Calculated properties

HfFe$_{4}$Al [F$\bar{4}$3m, cubic], neutral iron vacancy defect (VFe), 24-atom cell, from the pure elements by SevenNet-l3i5 (machine-learned potential) → formation enthalpy 1.44 eV
Ta$_{3}$V$_{4}$Sn [P4/mmm, tetragonal], neutral tin vacancy defect ($\mathrm{Va_{Sn}}$), 32-atom cell, from the pure elements by vdW-DF3-opt2 (remark: doubtful: it includes the strain energy of another functional's geometry) → formation enthalpy 4.09 eV
In$_{6}$N$_{5}$As [Cm, monoclinic], neutral nitrogen vacancy defect (VN) (site 2 of 3), 36-atom cell, from the pure elements by DFT (LDA) (remark: doubtful: it includes the strain energy of another functional's geometry) → formation enthalpy 1.79 eV
HfZrS$_{2}$Se$_{2}$ [P2$_{1}$/m, monoclinic], neutral hafnium vacancy defect (VHf), 24-atom cell, from the pure elements by PET-OMat-S (machine-learned potential) (remark: doubtful: it includes the strain energy of another functional's geometry) → formation enthalpy 5.89 eV
Zn$_{5}$S$_{3}$Te$_{2}$ [Cm, monoclinic], neutral antisite tellurium on the sulfur sublattice (TeS) (site 1 of 3), 30-atom cell, from the pure elements by DFT (LDA) (remark: doubtful: it includes the strain energy of another functional's geometry) → formation enthalpy 0.61 eV
TiTaIr2 [P4/mmm], neutral Ir-on-Ti antisite, 32-atom cell, from the pure elements by r2SCAN-L (remark: doubtful: it includes the strain energy of another functional's geometry) → formation enthalpy 0.49 eV
ZrFeCo$_{4}$ [F$\bar{4}$3m, cubic], neutral antisite iron on the cobalt sublattice (FeCo), 24-atom cell, from the pure elements by MACE-MPA-0 (machine-learned potential) → formation enthalpy -0.06 eV
InGa$_{3}$P$_{2}$As$_{2}$ [P$\bar{4}$m2, tetragonal], neutral antisite gallium on the indium sublattice (GaIn), 32-atom cell, from the pure elements by r2SCAN+SOC → formation enthalpy -0.27 eV
Sc$_{3}$In$_{3}$AlN$_{7}$ [R3m, rhombohedral], neutral nitrogen vacancy defect (VN) (site 3 of 7), 42-atom cell, from the pure elements by DFT-r2SCAN → formation enthalpy 4.65 eV
SrLaIr4Ge4 [P4/mmm], neutral Ir-on-Ge antisite (site 1 of 2), 30-atom cell, from the pure elements by DFT-r2SCAN → formation enthalpy 1.04 eV
MgTiPd [P4/nmm, tetragonal], neutral antisite palladium on the titanium sublattice (PdTi), 54-atom cell, from the pure elements by r2SCAN+rVV10 (remark: doubtful) → formation enthalpy 0.55 eV
Si$_{5}$Ge$_{4}$Sn [Cm, monoclinic], neutral antisite tin on the germanium sublattice (SnGe) (next to 2 Ge, 1 Si and 1 Sn), 30-atom cell, from the pure elements by DFT-HSE06 (remark: doubtful: it includes the strain energy of another functional's geometry) → formation enthalpy 0.38 eV
SnGe$_{3}$Si$_{12}$ [Cm, monoclinic], neutral silicon vacancy defect (VSi) (site 3 of 12), 48-atom cell, from the pure elements by DFT-PBEsol (remark: doubtful) → formation enthalpy 2.99 eV
CaCoC$_{2}$O$_{6}$ [R$\bar{3}$, rhombohedral], neutral cobalt vacancy defect (VCo), 40-atom cell, from the pure elements by r2SCAN+rVV10 → formation enthalpy 3.81 eV
HfZrVS6 [R3], neutral V-on-Hf antisite, 36-atom cell, from the pure elements by r2SCAN+D3(BJ) → formation enthalpy 2.46 eV
RuPt6Pd [P4/mmm], neutral Pt vacancy (next to 2 Pd, 8 Pt and 2 Ru), 32-atom cell, from the pure elements by r2SCAN-L (remark: doubtful: it includes the strain energy of another functional's geometry) → formation enthalpy 0.75 eV
Sr$_{2}$Au$_{4}$ZnGe$_{3}$ [P$\bar{4}$m2, tetragonal], neutral gold vacancy defect (VAu) (site 3 of 3), 30-atom cell, from the pure elements by DFT-HSE06 (remark: doubtful: it includes the strain energy of another functional's geometry) → formation enthalpy 1.22 eV
CaLa4Te5 [I4/mmm], neutral La vacancy (site 1 of 2), 50-atom cell, from the pure elements by DFT (LDA) (remark: doubtful: it includes the strain energy of another functional's geometry) → formation enthalpy 1.82 eV
TiCu$_{3}$S$_{4}$ [I$\bar{4}$2m, tetragonal], neutral titanium vacancy defect (VTi), 32-atom cell, from the pure elements by DFT-PBEsol → formation enthalpy 5.44 eV
In$_{4}$N$_{3}$P [Pm, monoclinic], neutral nitrogen vacancy defect (VN) (site 1 of 3), 32-atom cell, from the pure elements by DFT-r2SCAN → formation enthalpy 1.13 eV
TiNbCo4Al2 [P-4m2], neutral Nb vacancy, 32-atom cell, from the pure elements by DFT (LDA) (remark: doubtful: it includes the strain energy of another functional's geometry) → formation enthalpy 1.72 eV
HfZr$_{5}$C$_{5}$ [P$\bar{1}$, triclinic], neutral zirconium vacancy defect (VZr) (site 3 of 3), 33-atom cell, from the pure elements by PET-OMat-S (machine-learned potential) → formation enthalpy 6.24 eV
Y$_{2}$SSe$_{2}$ [Cmcm, orthorhombic], neutral yttrium vacancy defect (VY) (6-fold site), 30-atom cell, from the pure elements by DFT-r2SCAN (remark: doubtful: the cell, or its vacuum, may be too small for this result) → formation enthalpy 7.58 eV
Mg2TiSn [P4/mmm], neutral Sn vacancy, 32-atom cell, from the pure elements by MACE-MPA-0 (machine-learned potential) → formation enthalpy 2.46 eV
B$_{3}$P$_{2}$Sb [P3m1, trigonal], neutral antisite boron on the phosphorus sublattice (BP) (site 4 of 4), 48-atom cell, from the pure elements by DFT (LDA) (remark: doubtful: it includes the strain energy of another functional's geometry) → formation enthalpy 3.30 eV
Pt$_{5}$Zn$_{3}$ [Cmmm, orthorhombic], neutral antisite zinc on the platinum sublattice (ZnPt) (site 1 of 3), 32-atom cell, Pt-rich by DFT-PBEsol → formation enthalpy 0.30 eV
Ti$_{2}$Rh$_{5}$Si [Pbam, orthorhombic], neutral titanium vacancy defect (VTi), 32-atom cell, from the pure elements by PET-OMAD-S (machine-learned potential) → formation enthalpy 3.57 eV
Li$_{2}$InGaTe$_{4}$ [I$\bar{4}$, tetragonal], neutral antisite gallium on the lithium sublattice (GaLi) (site 2 of 2), 40-atom cell, from the pure elements by DFT-HSE06 (remark: doubtful: it includes the strain energy of another functional's geometry) → formation enthalpy 2.58 eV
K$_{3}$WO$_{3}$F$_{3}$ [R3, rhombohedral], neutral potassium vacancy defect (VK) (site 2 of 3), 30-atom cell, from the pure elements by DFT-PBEsol → formation enthalpy 5.16 eV
ZrAuCu$_{4}$ [F$\bar{4}$3m, cubic], neutral copper vacancy defect (VCu), 24-atom cell, from the pure elements by DFT-HSE06 (remark: doubtful: it includes the strain energy of another functional's geometry) → formation enthalpy 0.83 eV
Sr$_{3}$Pd$_{8}$Au [C2/m, monoclinic], neutral antisite palladium on the strontium sublattice (PdSr) (16-fold site), 36-atom cell, from the pure elements by r2SCAN+SOC (remark: doubtful: it includes the strain energy of another functional's geometry) → formation enthalpy 2.58 eV
Co$_{3}$Ga$_{3}$Ge [R$\bar{3}$m, rhombohedral], neutral antisite germanium on the cobalt sublattice (GeCo), 28-atom cell, from the pure elements by DFT-HSE06 (remark: doubtful: it includes the strain energy of another functional's geometry) → formation enthalpy 2.74 eV